Ir4Cu3 [R3], at 20 GPa
functional: SCAN+rVV10
electronic DOS in a window of about ±0.2 eV centered on the Fermi energy: 0.827 states/eV per atom